Simulation summary

r²SCAN gives orthorhombic ZrTi2TaVN5 (space group Imm2, No. 44) (-4.5% uniaxial strain along [001]) an electronic DOS in a window of about ±0.2 eV centered on the Fermi energy of 0.401 states/eV per atom, a spin polarisation near the Fermi level of 6.08 % and a largest atomic spin magnetic moment of 1.801 Bohr magnetons.
PBE predicts that W3Mo (space group P2/m) (+4.5% shear strain between [001] and [010]) (remark: doubtful: the differences between the cells may be largely numerical noise or rounding) has an electronic DOS in a window of about ±0.2 eV centered on the Fermi energy of 0.475 states/eV per atom and an average electron speed at the Fermi level of 7.454 10⁵ m/s.